Na3SbO3 (I-43m), O vacancy; r2SCAN with HSE06 band edges (remark: further charges may be stable); unpaired-spin count for q = +2 0.00; unpaired-spin count for q = +1 1; unpaired-spin count for q = 0 0.00
cubic diamond (C), Li_C; r2SCAN with HSE06 band edges; unpaired-spin count for q = +1 2; unpaired-spin count for q = 0 1; unpaired-spin count for q = -2 1; unpaired-spin count for q = -3 0.00
rutile HfO2, V_O; r2SCAN with HSE06 band edges (remark: further charges may be stable); unpaired-spin count for q = +2 0.00; unpaired-spin count for q = +1 1; unpaired-spin count for q = 0 0.00
Sr4SbAsO (#107), V_Sr, Wyckoff 4b, (x, y, z) = (0, 0.5, 0.16); r2SCAN+rVV10 with HSE06 band edges (remark: further charges may be stable); unpaired-spin count for q = -1 1; unpaired-spin count for q = -2 0.00
CdNa6Cl8 (#225), H_i; r2SCAN with HSE06 band edges; unpaired-spin count for q = +1 0.00; unpaired-spin count for q = 0 1; unpaired-spin count for q = -1 0.00
palmierite (K2PbS2O8), Ba_K; r2SCAN with HSE06 band edges (remark: further charges may be stable); unpaired-spin count for q = +1 0.00; unpaired-spin count for q = 0 1
Ruddlesden-Popper TiSr2O4, N_O, 4c (0, 0.5, 0); r2SCAN with HSE06 band edges (remark: further charges may be stable); unpaired-spin count for q = +3 2; unpaired-spin count for q = +2 1; unpaired-spin count for q = 0 1; unpaired-spin count for q = -1 0.00
hexagonal Rb3Sb, V_Rb, crystallographic site 4f, x/a = 1/3, y/b = 2/3, z/c = 0.58; r2SCAN+rVV10 with HSE06 band edges (remark: further charges may be stable); unpaired-spin count for q = 0 1; unpaired-spin count for q = -1 0.00